Computed values

Crystal  Symmetry  Theory  Remark  Energy of mixing from Be and Mg in the P63/mmc structure [meV/atom]
MgBe7  P-6m2  GGA-PBE  doubtful: the cell and its end members may not have kept one structure  256.2
Mg-Be compound MgBe  Pmma, #51  PET-OMAD-S (machine-learned potential)  doubtful: the cell and its end members may not have kept one structure  334.2